PBE predicts that ZrOF₂ (#123) has a volumetric mass density of 3.40 g cm⁻³, an energy relative to competing phases of 76 meV/atom and a cohesive energy E_c of 6.43 eV atom⁻¹.
r2SCAN+rVV10 predicts that BiMnTe₂I (#12) has a volumetric mass density of 6.72 g cm⁻³ and a cohesive energy E_c of 2.96 eV atom⁻¹.
r2SCAN+rVV10 gives HgBO₂ (#2) a volumetric mass density of 6.94 g cm⁻³, an energy relative to competing phases of 33 meV/atom and a cohesive energy E_c of 4.90 eV atom⁻¹.
PBE gives MnNiGe (#189) a volumetric mass density of 7.82 g cm⁻³, an energy relative to competing phases of 8 meV/atom, a cohesive energy E_c of 4.36 eV atom⁻¹ and a total density of states (TDOS) at E_F of 0.49 per eV per atom.
r²SCAN gives Sr2MnGaO5 (P1) a volumetric mass density of 5.26 g cm⁻³, an energy relative to competing phases of 48 meV/atom and a cohesive energy E_c of 5.22 eV atom⁻¹.
r2SCAN+U predicts that Li₄CrV₃O₈ (#12) has a volumetric mass density of 4.20 g cm⁻³ and an energy relative to competing phases of 4 meV/atom.
r²SCAN predicts that UMoB₄ (#65) has a volumetric mass density of 9.89 g cm⁻³ and a total density of states (TDOS) at E_F of 0.44 per eV per atom.
r²SCAN gives RbKYTaO₅ (#129) a volumetric mass density of 5.37 g cm⁻³, an energy relative to competing phases of 17 meV/atom and a cohesive energy E_c of 6.03 eV atom⁻¹.
PBE gives 2-MnP₄ a volumetric mass density of 4.05 g cm⁻³, an energy relative to competing phases of -62 meV/atom and a cohesive energy E_c of 3.95 eV atom⁻¹. In experiments on it, the density is 4.065 g/cm³ (triclinic 2-layer (2L), 298 K, X-ray density).
r2SCAN+rVV10 gives K₃Au₄Te₄ (#187) (spin-restricted) a volumetric mass density of 6.43 g cm⁻³, a cohesive energy E_c of 3.10 eV atom⁻¹ and a total density of states (TDOS) at E_F of 0.147 per eV per atom.
r2SCAN+U gives CrTiF₆ (#2) a volumetric mass density of 3.55 g cm⁻³ and an energy relative to competing phases of -2 meV/atom.
rev-vdW-DF2 predicts that Si₃I₃Cl₅ (#1) has a volumetric mass density of 2.83 g cm⁻³ and an energy relative to competing phases of 190 meV/atom.
r²SCAN predicts that Ba₂PrNbO₆ (#148) has a volumetric mass density of 6.25 g cm⁻³ and an energy relative to competing phases of -19 meV/atom. In the lab, Ba2PrNbO6 (Fm-3m) shows a density of 6.462 g/cm³.
r²SCAN predicts that Hf₃Ni₄Si₄ (#71) has a volumetric mass density of 9.63 g cm⁻³, an energy relative to competing phases of -24 meV/atom, a cohesive energy E_c of 6.00 eV atom⁻¹ and a total density of states (TDOS) at E_F of 0.22 per eV per atom.
r2SCAN+U+rVV10 predicts that Cs2MnF5 (Cmc21) has a volumetric mass density of 4.11 g cm⁻³ and an energy relative to competing phases of 27 meV/atom.
PBEsol predicts that CeNH (#216) has a volumetric mass density of 6.62 g cm⁻³.
PBE predicts that YFe₃Co₂ (#191) has a volumetric mass density of 7.19 g cm⁻³, an energy relative to competing phases of 17 meV/atom, a cohesive energy E_c of 4.92 eV atom⁻¹ and a total density of states (TDOS) at E_F of 0.98 per eV per atom.
r²SCAN predicts that CaFeO(PO₄) (#14) has a volumetric mass density of 2.91 g cm⁻³, an energy relative to competing phases of 38 meV/atom and a cohesive energy E_c of 5.60 eV atom⁻¹.
r²SCAN gives LuYMn₄ (#216) a volumetric mass density of 6.84 g cm⁻³, an energy relative to competing phases of 3 meV/atom, a cohesive energy E_c of 3.66 eV atom⁻¹ and a total density of states (TDOS) at E_F of 0.62 per eV per atom.
r2SCAN+U gives lepidocrocite (FeO(OH)) (#36) a volumetric mass density of 3.95 g cm⁻³ and an energy relative to competing phases of 26 meV/atom. Experiment gives it a density of 3.96 g/cm³ (lepidocrocite, γ, calculated from X-ray cell).
r²SCAN predicts that NiPt₆Cu (#225) has a volumetric mass density of 18.72 g cm⁻³, a cohesive energy E_c of 5.44 eV atom⁻¹ and a total density of states (TDOS) at E_F of 1.04 per eV per atom.
r²SCAN predicts that ZrTiGa (#139) has a volumetric mass density of 6.19 g cm⁻³, a cohesive energy E_c of 4.93 eV atom⁻¹ and a total density of states (TDOS) at E_F of 0.72 per eV per atom.
r2SCAN+rVV10 gives Ba₃CaAu₂Bi₂ (#224) (spin-restricted) a volumetric mass density of 7.82 g cm⁻³ and a cohesive energy E_c of 3.65 eV atom⁻¹.
r²SCAN predicts that Pd₅PtBi₄ (#25) (spin-restricted) has a volumetric mass density of 12.73 g cm⁻³, a cohesive energy E_c of 3.75 eV atom⁻¹ and a total density of states (TDOS) at E_F of 0.448 per eV per atom.